First-principles data

Task: estimate the GGA-PBE result for ordered CsCl0.5Br0.5 (space group P4mm, #99).
Answer: elastic stiffness c33 29.92 GPa and elastic stiffness c44 4.53 GPa

Task: estimate the GLLB-SC result for Pb2HfSnO6 (space group Pmm2) (+0.8% uniaxial strain along [100]).
Answer: calculated direct band gap 4.325 eV

Task: estimate the revPBE result for a two-dimensional crystal of zinc aluminum selenide.
Answer: conduction band minimum below the vacuum level 3.67 eV

Q: What does rigid-ion Morse (force field) give for ordered Mg0.5Zn0.5O (space group P-4m2, #115) (+1.5% biaxial strain in the (001) plane, other dimensions held)?
A: The E_strained − E_unstrained is 4.483 meV per atom and the average in-plane normal stress (+ tensile, − compressive) is 3.890 GPa.

Task: estimate the GGA-PBEsol result for VHfZrNbO8 (space group I-4) (at 6 GPa).
Answer: V/N 10.3 Å3/atom

Q: What does GGA-PBE give for RuCo2PtSi8 (space group R3m) (-3% biaxial strain in the (0001) plane, other dimensions held)?
A: The nearest-neighbor distance averaged over all atoms is 2.300 Å, the shortest center-to-vertex distance in the Co coordination polyhedron is 2.206 Å and the longest Co bond length in the first coordination shell is 2.306 Å.

Q: What does r²SCAN give for a two-dimensional crystal of ordered Bi2S1.5Te1.5?
A: The conduction band minimum below the vacuum level is 4.94 eV.

Task: estimate the GGA-PBE result for FeNi2O4 (space group Fd-3m) (remark: doubtful: a missing or small moment may come from starting with too little spin, or none).
Answer: E_f -0.87 eV/atom

Q: What does PET-OMat-S+D3(BJ) (machine-learned potential) give for gallium antimonide?
A: The V/N is 28.8 Å3/atom.

Q: What does PET-MAD-S 1.6 (machine-learned potential) give for InGa5N6 (space group Cm)?
A: The V/N is 12.0 Å3/atom.

Experiment gives unstrained BN (hexagonal, P63/mmc) a band gap of 6.4 eV (approximate).
Task: estimate the GW (G0W0 from PBEsol) result for h-boron nitride (-1.2% biaxial strain in the (0001) plane).
Answer: calculated VBM–CBM gap 5.22 eV

Q: What does Stillinger-Weber (force field) give for HgSeTe2Zn2 (space group P3m1, #156) (at 2 GPa) (remark: without LO-TO splitting)?
A: The ω_max(Γ) is 313 cm^-1.